Simulation summary

The (010) surface of InBiO4 [Cmmm] (10.6 Å film) was studied in HISS (remark: doubtful: it includes the strain energy of another functional's geometry), where its surface energy equals 0.67 J/m2.

a HfNiGe(010) slab [Pnma] (3.8 Å film) was studied in r²SCAN, where its surface energy equals 2.01 J/m2.

The (100) surface of La2STe2 [Cmc21] (9.0 Å film) was studied in HSE06, where its surface energy equals 0.59 J/m2.

Within PBEsol+SOC, a BaCuGe3(100) slab [I4mm] (6.8 Å film) (remark: doubtful: it includes the strain energy of another functional's geometry) is found to have a surface energy of 0.77 J/m2.

a Sc6MnGa5(001) slab [Immm] (6.9 Å film) was studied in SevenNet-l3i5 (machine-learned potential), where its surface energy equals 0.89 J/m2.

Within LDA, the (010) surface of MgHgSe2 [Cm] (10.7 Å film) (remark: doubtful: it includes the strain energy of another functional's geometry) is found to have a surface energy of 0.42 J/m2.

Within PBEsol, the (001) surface of β-PtO2 [Pnnm] (6.3 Å film) is found to have a surface energy of 2.41 J/m2.

Within SCAN, a Pb2SnSeTe2(11-20) slab [P3m1] (6.7 Å film) (remark: doubtful: it includes the strain energy of another functional's geometry) is found to have a surface energy of 0.39 J/m2.

an AgGa2Al3(010) slab [C2/m] (13.0 Å film) was studied in r²SCAN, where its surface energy equals 0.75 J/m2.

a RbMgMnCl6(100) slab [C2] (9.8 Å film) was studied in r²SCAN, where its surface energy equals 0.17 J/m2.

Within optB86b-vdW, an YScAg4(101) slab [P4/mmm] (10.0 Å film) (remark: doubtful: it includes the strain energy of another functional's geometry) is found to have a surface energy of 1.57 J/m2.

a Fe4CoPt3(100) slab [I4/mmm] (9.4 Å film) was studied in HSE06 (remark: doubtful: it includes the strain energy of another functional's geometry), where its surface energy equals 2.02 J/m2.

a W2Co3Ni3(10-10) slab [R32] (7.7 Å film) was studied in PBEsol, where its surface energy equals 2.99 J/m2.

Within HSE06, a Ti4Ru(11-20) slab [R-3m] (4.4 Å film) (remark: doubtful: it includes the strain energy of another functional's geometry) is found to have a surface energy of 2.27 J/m2.

a CaAg2In(10-10) slab [P63/mmc] (4.1 Å film) was studied in WC (remark: doubtful: it includes the strain energy of another functional's geometry), where its surface energy equals 1.14 J/m2.

an Ag2Cu7Al3(010) slab [Imm2] (5.5 Å film) was studied in PET-MAD-S 1.6 (machine-learned potential), where its surface energy equals 1.83 J/m2.